trigonal I6 V1 Zr1 (space group P-31m), under 4 GPa pressure by rVV10 (remark: not the ground state) => mean atomic volume 31.9 Å3/atom
tetragonal Ir1 Pb1 Rh1 Ti1 (space group I-4m2) by GGA-PBEsol => density of states within about 0.2 eV of the Fermi energy 0.485 states/eV per atom, mean Fermi velocity ⟨vF⟩ 2.542 10⁵ m/s, VRH shear modulus G 73.80 GPa, Hill-averaged Young's modulus 197.7 GPa, C11 262.0 GPa, C12 182.4 GPa
tetragonal As4 Ga5 P1 (space group I-4m2), (001) plane strained biaxially by -0.8% by PET-MAD-S 1.6 (machine-learned potential) => mean atomic volume 22.1 Å3/atom
trigonal Cd3 S1 Te3 Zn1 (space group P3m1) by Stillinger-Weber (force field) => mean atomic volume 30.1 Å3/atom
hexagonal Cu1 Ga1 N2 Ti4 (space group P-6m2) by GGA-PBEsol (remark: doubtful: two programs disagree under PBEsol) => VRH shear modulus G 66.85 GPa, Hill-averaged Young's modulus 177.3 GPa, Poisson's ratio (Voigt–Reuss–Hill average) 0.326, vL (polycrystal) 6.627 km s⁻¹, speed of sound (shear waves, polycrystal) 3.366 km s⁻¹, Debye temperature (elastic) 485.1 K
cubic Ag1 Ga2 Sc1 (space group Fm-3m) by r²SCAN => ρ 6.895 g/cm3, avg. NN distance rNN 2.838 Å, lattice parameter a 6.554 Å, average distance from the Ag site to its 6 nearest neighbors 2.838 Å
B2 ScRu by HSE06 => density of states within about 0.4 eV of the Fermi energy 0.525 states/eV per atom, ω_max(Γ) of the simulation cell 261.8 1/cm
monoclinic C1 N2 Ta1 V2 (space group Cm), at the lattice parameters of TaNb2CN2 by GGA-PBEsol => density of states within about 0.2 eV of the Fermi energy 0.742 states/eV per atom, direction-averaged ωp 2.948 eV, product of resistivity and electron mean free path, averaged over directions 13.03 10⁻¹⁶ Ω m²